Formula & Symmetry & Theory & Remark & ∂E$_g$/∂p [meV/GPa] & Theoretical band-gap deformation potential dE_g/d ln V [eV] & Theoretical logarithmic volume derivative of the minimum direct bandgap [eV] & Bulk modulus under hydrostatic loading [GPa] \\
\hline
TmBi$_2$O$_4$I & P4/mmm & DFT (r2SCAN) & 4f levels left out & 107 & -7.35 & -8.15 & 68.4 \\
Ca$_3$Sc$_2$Si$_3$O$_{12}$ garnet & - & DFT (r2SCAN) & - & 32.0 & -4.61 & -4.61 & 144 \\